DFT results

formula, symmetry, system, method, elastic stiffness coefficient c33 [GPa], elastic stiffness coefficient c44 [GPa], polycrystalline Poisson's ratio ν (Hill average), polycrystalline longitudinal elastic wave velocity vl [km s⁻¹], aggregate shear-wave velocity VS [km s⁻¹], elastic Debye temperature θD [K]
Rb2TeCl4I2, "I4/m, no. 87", on the lattice of Cs2TeCl4I2, DFT (PBEsol), 10.15, 4.74, 0.316, 1.835, 0.951, 96.20
Ta3TiC2Pb2, "P3m1, no. 156", on the lattice of Ta3TiC2Ge2, r2SCAN meta-GGA, 480.4, 202.4, 0.317, 5.562, 2.881, 399.0